First-principles data

Within r2SCANh, Fr3(TeO3)At (space group P3) is found to have a formation energy of -1.51 eV per atom.
SrBS3 (space group P-1) (without spin polarization) was studied in r²SCAN, where its volume equals 23.6 Å³ per atom.
La3Rh2Pt (space group P21/m) (no spin) was studied in r²SCAN, where its formation energy equals -0.96 eV per atom.
SrCoSb2S5 (space group I4/mcm) was studied in r²SCAN, where its volume equals 23.4 Å³ per atom.
Within r²SCAN, Sc2CSe (space group R-3m) is found to have a formation energy of -1.38 eV per atom.
Within r2SCAN+U, YMo3O6 (space group Ia-3) is found to have a density of 6.02 g/cm³ and an energy above competing phases of 127 meV/atom.
Within r²SCAN, strontium disilicide (space group Pnma) is found to have a net magnetic moment of 0.00 μB per atom.
The (110) surface of SrSi6 (space group Cmcm) was studied in r²SCAN, where its surface energy equals 0.66 J/m².
cubic perovskite strontium chromite (without spin polarization) was studied in r²SCAN, where its volume equals 10.8 Å³ per atom.
CdFe2OTe3 (space group Pmc2_1) was studied in HSE, where its calculated band gap equals 0.81 eV.
Cs4(CN)Br3 (space group R3m) was studied in diffusion Monte Carlo on cohesion (with LDA's fixed nodes, against r2SCAN), where its correction by diffusion Monte Carlo to the cohesive energy equals 0.07 eV per atom.
Bi2Pa2NpHfO12 (space group C2/m) was studied in HSE, where its Young's modulus in HSE06 equals 211 GPa, its shear modulus in HSE06 equals 80 GPa, its bulk modulus in HSE06 equals 205 GPa and its acoustic impedance equals 57.2 MRayl.
The (100) surface of AlWO4 (space group C2/m) was studied in r²SCAN, where its surface energy equals 1.72 J/m².
YMnCo4 (space group F-43m) was studied in revTPSS, where its density equals 7.82 g/cm³ and its states at Fermi level equals 1.22 per eV per atom.
Cs2BaTiSe5 (space group P2_1) was studied in rev-vdW-DF2, where its net magnetic moment equals 0.00 μB per atom.
CrSeS (space group C2/m) was studied in r2SCAN+rVV10 fit to orders, Monte Carlo, where its ordering temperature by the fit to orders equals 481 K.
The (010) surface of FeNiSbAs (space group Pmn2_1) was studied in r²SCAN, where its surface energy equals 0.76 J/m².
Within r2SCAN+rVV10, Mn2VS4 (space group P2/m) is found to have a volume of 17.3 Å³ per atom.
NaCdOF (space group P4/mmm) was studied in r²SCAN, where its formation energy equals -2.02 eV per atom.
Within r²SCAN, the (310) surface of CuAl2-type dichromium boride (without spin polarization) is found to have a surface energy of 4.03 J/m².
Within HSE, K2Fe2TiO6 (space group C222_1) is found to have a calculated least direct gap of 4.56 eV, a density of 2.80 g/cm³ and an energy above competing phases of 70 meV/atom.
Within HSE, Na2CdSiO4 (space group I-42m) is found to have a calculated least direct gap of 4.50 eV.
Within r2SCAN+rVV10, Sn2(PO4)F (space group P4/nmm) is found to have a net magnetic moment of 0.00 μB per atom.
Within r²SCAN, Nb5Fe3 (space group C2/m) is found to have a volume of 15.9 Å³ per atom.